elementary step SiH3SiH2SiH2* → SiH2SiH2* + SiH3* on CoSi(100) with mixed Co/Si termination | RPBE//rev-vdW-DF2 (remark: not checked against measurements; an adsorbate has partly split) | ΔE_r (each adsorbed species calculated separately): 0.11 eV
clean (110) surface of GaAs | r2SCAN on r2SCAN+rVV10 geometries | electronic relative permittivity at the centre of a thin slab, normal to its plane: 12.3
interstitial H in amorphous InGaZnO4 (cooled at 270 K/ps), charge -1, as a hydroxyl whose O is bonded to Ga at 1.94 Å, Zn at 2.05 Å, with the next O 2.45 Å from H | DFT-r2SCAN (remark: a learned potential made the glass; this method's wavenumbers just missed their lab check) | harmonic ν(O-H): 3734 cm-1 | length of the O–H bond: 0.967 Å | net atomic charge of H from Bader analysis: 0.58 e
alpha-Ge, S–vacancy defect pair (S_Ge–V_Ge), at the measured lattice, charge -2, atom: S with 3 Ge at 2.41 to 2.42 Å, part of the defect | r2SCAN ΔSCF (remark: such values missed their lab check, which had only other elements; one k-point can split like atoms by about 0.3 eV) | initial-state S 2p binding-energy shift with respect to the S_Ge defect with charge 0: -0.03 eV